First-principles data

At the r2SCAN meta-GGA level, an In atom (bonded to 6 O and 1 H; to 7 O without the defect; 2.03 Å from the defect) at an O vacancy holding two H (charge 0; as two H on metals; the missing O was bonded to 3 In and 1 Zn; nearest metals Zn at 1.9 Å, In at 2.2 Å, In at 2.2 Å, In at 2.3 Å and Ga at 3.1 Å) in amorphous InGaZnO4 (cooled at 3 K/ps) (remark: such values missed their lab check, which had only other elements; a learned potential made the glass) shows a ¹¹⁵In NQCC (C_Q) of 68 MHz and a quadrupolar asymmetry of 0.47. At the B2GP-PLYP-D3(BJ)//ωB97X-D3(BJ) level, the gas-phase dissociative ionization e⁻ + AsHMe → AsMe + H⁺ + 2 e⁻ (remark: not checked against measurements) shows a thermodynamic energy threshold E_thr at 0 K of 16.39 eV.